DFT results

When the uranium cobalt boride UCo4B4 in P42/nmc is calculated with PBE, the E_form is -0.42 eV atom⁻¹.

We ran r²SCAN on the potassium mercury indium oxide K3Hg2In3O8 in P-1 and found that its E_form is -1.46 eV atom⁻¹.

We ran PBEsol on Ba3MnSbF5 in P4/nmm and found that its E_form is -3.02 eV atom⁻¹.

We ran HSE06+D3 on ZnAsO2F in P1 and found that its E_form is -1.62 eV atom⁻¹.

When BaB2OF6 in C2/c is calculated with PBE, the E_form is -3.15 eV atom⁻¹.

When intermetallic Co2PdPt in I-4 is calculated with r²SCAN, the E_form is -0.01 eV atom⁻¹.

We ran PBE on CdBrCl in R3m and found that its E_form is -1.01 eV atom⁻¹.

When intermetallic MgZr2In5 in I4/mmm is calculated with r²SCAN, the E_form is -0.33 eV atom⁻¹.